First-principles data

| Formula | Symmetry | System | Theory | Result |
|---|---|---|---|---|
| monoclinic BaGeMoO5 | C2/c | - | r2SCAN+U | electron m* (∥ c) 0.27 mₑ; conduction-band effective mass along the bc-plane normal 30 mₑ |
| hexagonal Au4LaBa | P6/mmm | - | r2SCAN meta-GGA | minimum Au–Au interatomic distance 2.77 Å; shortest La–Au distance 3.26 Å; shortest Ba–Au distance 3.59 Å |
| orthorhombic TiCrMgS4 | Imma | - | r2SCAN meta-GGA | site-resolved magnetic moment (Cr) 2.87 Bohr magnetons; site-resolved magnetic moment (Ti) 0.77 Bohr magnetons |
| monoclinic BeZr2As | P21/m | - | r2SCAN meta-GGA | shortest Be–As distance 2.31 Å; shortest Zr–Be distance 2.68 Å |
| orthorhombic TaTi3 | Pmm2 | - | r2SCAN meta-GGA | interband part of Im ε(ω) at a photon energy of 3 eV 19; interband part of Im ε(ω) at a photon energy of 5 eV 10 |
| monoclinic SnLiCsS2 | C2/m | - | r2SCAN+rVV10 | density of states effective mass for electrons 0.67 mₑ; 300 K effective density of conduction-band states NC 1.4e+19 cm^-3; energy separation to the next conduction band 0.41 eV; hole effective mass 1.6 mₑ; density of states effective mass of holes 2.9 mₑ; effective density of states for holes at T = 300 K 1.3e+20 cm^-3 |
| monoclinic NiCuTe4 | C2/m | - | r2SCAN meta-GGA | interband part of Im ε(ω) at a photon energy of 0.5 eV 91; interband part of Im ε(ω) at a photon energy of 0.75 eV 76; interband part of Im ε(ω) at a photon energy of 1 eV 55; interband part of Im ε(ω) at a photon energy of 1.25 eV 41; interband part of Im ε(ω) at a photon energy of 1.5 eV 28; interband part of Im ε(ω) at a photon energy of 2 eV 17 |
| orthorhombic SnCu2Zr2 | Cmmm | Mössbauer signal from 119Sn nuclei | r2SCAN meta-GGA | Sn isomer shift δ (vs. CaSnO3 or SnO2) 1.64 mm/s; Sn Mössbauer ΔEQ -1.34 mm/s; Sn-site Vzz 16.1 ×10²¹ V/m²; EFG asymmetry (Sn) 0.02 |